Simulation summary

HSE gives an added C atom (bonded to 1 O at 1.28 Å, 1 C at 1.40 Å and 1 Si at 2.12 Å; 0.4 Å into the amorphous SiO2 from the interface at the C face (000-1) of 4H-SiC) at interstitial C (charge 0; 0.4 Å into the amorphous SiO2 from the interface at the C face (000-1) of 4H-SiC) in a stack of polar-face SiO2/4H-SiC interface model 3 (remark: one small model of the interface; a lower structure may be missing) an intrinsic-atomic-orbital (IAO) charge of C (ground state) of 0.10 e.